{"compound": "dibarium nitride", "space_group": "P-3m1, no. 164", "method": "r2SCAN+rVV10", "ħω_p [eV]": 2.17, "root-mean-square Fermi velocity [×10⁵ m/s]": 3.12, "interconnect figure of merit ρλ [×10⁻¹⁶ Ω m²]": 36.9, "ωp,min [eV]": 0.94, "Drude plasma energy (maximum over directions) [eV]": 2.57, "ρ × λ (best axis) [×10⁻¹⁶ Ω m²]": 27.7}
{"compound": "Sr3Pt4Ga2", "space_group": "C2/m", "method": "r²SCAN", "density of states at the Fermi level [per eV per atom]": 0.34}
{"compound": "AuAgLa", "space_group": "Pmma, no. 51", "method": "r²SCAN", "per-atom electron population of the occupied Au(5d) states": 9.6, "DOS-weighted average of E − EF over occupied Au 5d states [eV]": -4.83}
{"compound": "UInLiSe3", "space_group": "P21/m, no. 11", "method": "r2SCAN+rVV10", "highest spin moment in any atom-centred sphere [Bohr magnetons]": 1.98}
{"compound": "V2MgO2F6", "space_group": "P1, no. 1", "method": "r2SCAN+U shifted to the HSE06 gap", "direct absorption onset at α = 1 μm⁻¹ [eV]": 2.98, "calculated excess of the optical onset over the energy gap [eV]": 0.24, "direct absorption onset at α = 10 μm⁻¹ [eV]": 3.63, "α at 589 nm (direct transitions only) [per μm]": 0.00, "ideal solar cell efficiency for a 0.5 μm thick absorber with direct absorption only [%]": 3.5}
{"compound": "La2Ru3Ge5", "space_group": "Ibam", "method": "r²SCAN", "interband ε2 at 0.5 eV": 44, "interband ε2 at 0.75 eV": 35, "interband ε2 at 1 eV": 27, "interband ε2 at 1.25 eV": 25, "interband ε2 at 1.5 eV": 19, "interband ε2 at 2 eV": 17}
{"compound": "LiRb2BS3", "space_group": "C2, no. 5", "method": "HSE", "calculated minimum vertical gap between the valence and conduction bands [eV]": 4.13, "calculated band gap including spin-orbit coupling [eV]": 4.06}
{"compound": "SnIn2Br2Cl2", "space_group": "C2/m, no. 12", "method": "r2SCAN+rVV10", "average volume of indium atoms by Bader partitioning [Å^3]": 30.0, "average volume of tin atoms by Bader partitioning [Å^3]": 21.9, "average volume of bromine atoms by Bader partitioning [Å^3]": 39.6, "average volume of chlorine atoms by Bader partitioning [Å^3]": 30.3}
{"compound": "langasite-type SNGS", "method": "r²SCAN", "per-atom electron population of the occupied Ga(4s) states": 0.5, "band center ε_4s − E_VBM of occupied Ga states [eV]": -5.56, "per-atom electron population of the occupied Ga(4p) states": 0.8, "band center ε_4p − E_VBM of occupied Ga states [eV]": -3.30, "per-atom electron population of the occupied Nb(4d) states": 2.5, "band center ε_4d − E_VBM of occupied Nb states [eV]": -3.17}
{"compound": "Ba2ScAlSe5", "space_group": "Cmc21", "method": "r2SCAN+rVV10", "⟨q_Bader⟩(Ba) [e]": 1.45, "⟨q_Bader⟩(Sc) [e]": 1.81, "⟨q_Bader⟩(Al) [e]": 2.21, "⟨q_Bader⟩(Se) [e]": -1.38}
{"compound": "Ga2MgBaSi", "space_group": "Imm2, no. 44", "method": "r²SCAN", "interband ε2 at 3 eV": 18, "interband ε2 at 5 eV": 6.1}
{"compound": "Zn5Pd4Zr", "space_group": "P4/mmm, no. 123", "method": "r²SCAN", "atomic volume [Å3/atom]": 15}
{"compound": "CuNi3Y4", "space_group": "Pmm2, no. 25", "method": "r²SCAN", "density of states at the Fermi level [per eV per atom]": 0.71}
{"compound": "FeNi", "space_group": "Cm", "method": "r²SCAN", "calculated electronic band gap [eV]": 0.0}
{"compound": "Ir9Co2Fe", "space_group": "P4/mmm, no. 123", "method": "r²SCAN", "atomic volume [Å3/atom]": 14}
{"compound": "LiRhGa5", "space_group": "P4/mmm", "method": "r²SCAN", "worst-axis resistivity scaling figure of merit ρ0 × λ [×10⁻¹⁶ Ω m²]": 13.5}
{"compound": "RaK3I4", "space_group": "P63/mmc, no. 194", "method": "r2SCAN+rVV10", "formation energy from the elements [eV atom⁻¹]": -1.6}
{"compound": "Y2N", "space_group": "P-3m1", "method": "r2SCAN+rVV10", "ħω_p [eV]": 2.42, "root-mean-square Fermi velocity [×10⁵ m/s]": 3.27, "interconnect figure of merit ρλ [×10⁻¹⁶ Ω m²]": 29.5, "ωp,min [eV]": 2.06, "Drude plasma energy (maximum over directions) [eV]": 2.59, "ρ × λ (best axis) [×10⁻¹⁶ Ω m²]": 27.5}
{"compound": "TaVFe2Sb2", "space_group": "Pm", "method": "r²SCAN", "per-atom electron population of the occupied Ta(5d) states": 4.1, "band center ε_5d − E_VBM of occupied Ta states [eV]": -2.53, "per-atom electron population of the occupied V(3d) states": 3.9, "band center ε_3d − E_VBM of occupied V states [eV]": -1.83, "per-atom electron population of the occupied Fe(3d) states": 7.1, "band center ε_3d − E_VBM of occupied Fe states [eV]": -1.72}
{"compound": "InVTiC", "space_group": "P-6m2, no. 187", "method": "r²SCAN", "density of states at the Fermi level [per eV per atom]": 0.42}
{"compound": "ZrNpSrO6", "space_group": "P-31c, no. 163", "method": "r2SCAN+U", "per-atom electron population of the occupied Np(6d) states": 1.6, "band center ε_6d − E_VBM of occupied Np states [eV]": -3.28, "per-atom electron population of the occupied Np(5f) states": 3.5, "band center ε_5f − E_VBM of occupied Np states [eV]": -1.42, "per-atom electron population of the occupied Zr(4d) states": 1.7, "band center ε_4d − E_VBM of occupied Zr states [eV]": -2.91}
{"compound": "Bi2Tl", "space_group": "P6/mmm, no. 191", "method": "r2SCAN+rVV10", "interband ε2 at 3 eV": 16, "interband ε2 at 5 eV": 4.5}
{"compound": "PdCoZr4As2", "space_group": "Pm, no. 6", "method": "r²SCAN", "density of states at the Fermi level [per eV per atom]": 0.54}
{"compound": "PaCeSe2", "space_group": "R-3m, no. 166", "method": "r²SCAN", "Ce magnetic moment [Bohr magnetons]": -1.05, "Pa magnetic moment [Bohr magnetons]": 1.12}